Computed values

At the r²SCAN level, the (100) surface of BaNiGa3 [I4mm] (4.4 Å film) shows a surface energy γ of 0.82 J/m².
According to vdW-DF-cx, a (110)-oriented K3Sb2 surface [C2/c] (thickness t = 12.9 Å) has a workfunction of 2.02 eV.
At the LDA level, WMoSSe3 [Pmc2_1] shows a calculated band gap of 0.95 eV.
At the r²SCAN level, a Se_Cd center in stannite Cu2CdSnTe4 (substitution level 1/4) shows a ΔE_sub of 2.17 eV.
According to r²SCAN, a Vac_Ti^{×} center in Ti2W2N3 [I4/mmm] (35-atom simulation cell) has a mean outward NN displacement Δr around the defect of 0.032 Å and a largest host-atom relaxation distance of 0.060 Å.
According to EV93, a Vac_Ba^{×} center (site 2 of 2) in Ba3Ti2MnO9 [P-3m1] (30-atom simulation cell) has a net spin magnetic moment per cell of 4.001 Bohr magnetons and a maximum atom-resolved spin moment of 2.524 Bohr magnetons.
According to HSE12, a (110) film of YbIr (about 12 Å thick, with Pd for the outermost Ir) has a calculated band gap of 0.00 eV.
At the HSE06 level, Re substituting for Al (4-fold site) in θ-Al2O3 [C2/m] (12.5% Re) (remark: doubtful: two programs disagree under PBEsol) shows a maximum atom-resolved spin moment of 1.125 Bohr magnetons.
According to PBEsol, MnRh4AuGa2 [P4/mmm] has an electronic DOS in a window of about ±0.4 eV centered on the Fermi energy of 0.702 states/eV per atom, a spin polarization near the Fermi level of 35.61 % and a maximum atom-resolved spin moment of 2.882 Bohr magnetons.
According to SevenNet-l3i5 (machine-learned potential), the (11-20) surface of Ge3Si6C [R3m] (5.6 Å film) (remark: doubtful: the cells may differ in a second way, such as a distortion that only some of them made, so their differences needn't come from the stated change) has a surface energy γ of 0.62 J/m².
At the PBEsol level, an Ir_Ni center in 2H-barium nickel trioxide [P6_3/mmc] (substitution level 1/6) shows a net spin magnetic moment per cell of 0.998 Bohr magnetons and a maximum atom-resolved spin moment of 0.615 Bohr magnetons.
According to r2SCAN+D3(BJ), a 2D sheet of Hf2Zr2VSe10 [C2/m] (layer count 1) has a total magnetic moment per atom of 0.08 Bohr magnetons per atom.
At the r²SCAN level, Pt2IBr2Cl3 [Cc] shows an average distance from I to its 2 nearest neighbors of 2.773 Å and an average distance from Cl to its 2 nearest neighbors of 2.533 Å.
According to r²SCAN, Nb7Ru [I4/mmm] has a calculated band gap of 0.00 eV.
At the PBEsol level, Fe substituting for Zn in LiNbO3-type ZnGeO3 [R3c] (1 in 8) (remark: doubtful: the moment doesn't fit the electron count, so bands are partly filled on this k-mesh) shows a net spin magnetic moment per cell of 4.112 Bohr magnetons and a maximum atom-resolved spin moment of 3.485 Bohr magnetons.
According to r²SCAN, a (11-20)-oriented FeCoPt surface [P-6m2] (thickness t = 4.1 Å) has a surface energy γ of 1.97 J/m².
At the v2-sregTM level, the (11-20) surface of Sc2TeS [R3m] (3.8 Å film) shows a workfunction of 3.75 eV.
According to HSE06, Pb substituting for Ba (9-fold site) in Ba4Hf3O10 [I4/mmm] (1 in 8) has an a-axis length of 4.153 Å, a c lattice constant of 29.95 Å and a relative change in volume per atom of -0.458 %.
At the rev-vdW-DF2 level, Cd3ZnSSe3 [Amm2] shows a calculated max. energy gap near E_F of 0.628 eV and a calculated HOMO-LUMO gap of 0.628 eV.
According to MVS, the (11-20) surface of Mg4PtSi2 [R-3m] (4.4 Å film) has a workfunction of 3.61 eV.
At the HSE06 level, a neutral V vacancy in V2MoCr [Fm-3m] (32-atom cell, from the pure elements) (remark: doubtful: it includes the strain energy of another functional's geometry) shows a formation energy E_f of 3.85 eV.
According to PBEsol, a (11-20)-oriented Cd2ZnSSe2 surface [P3m1] (thickness t = 4.1 Å) has a surface energy γ of 0.31 J/m².
According to PBEsol, a Co_V^{×} center in VCo6Ge [P4/mmm] (32-atom simulation cell, with respect to the elemental phases) (remark: doubtful) has a formation energy E_f of 1.03 eV.
According to r²SCAN, ordered Na0.5Li0.5O [P6_3/mmc] has a calculated smallest direct gap of 2.268 eV.